Simulation summary

Compound	Space group	Case	Method	WF [eV]	measured
CaGeN(110) slab	P4/nmm	-	r²SCAN	2.9	-
Ti₆VO₁₂(21-31) slab	R-3	-	r²SCAN	4.0	-
BaCu₃As₂(111) slab	C2/m	-	r²SCAN	3.8	-
Sc2MgZn3	P4/mmm	(102) surface	r²SCAN	3.8	-
Hf₃Nb₂B₆(081) slab	Cmmm	-	r²SCAN	4.4	-
hcp Dy(10-12) slab	-	-	r²SCAN	2.9	Dy (P63/mmc): work function = 3.1 eV
Y₃N₂(0001) slab	R-3m	-	r²SCAN	3.5	-
La₃BiO₂(103) slab	I4/mmm	-	r²SCAN	2.6	-
RuAl₃(111) slab	P4₂/mnm	-	r²SCAN	4.3	-
Sc₂TiN₃(01-12) slab	P-3m1	-	r²SCAN	2.5	-
L12 TiIr₃(110) slab	-	-	r²SCAN	4.6	-
Ba₂CuSn₃(111) slab	Fmmm	-	r²SCAN+rVV10	3.2	-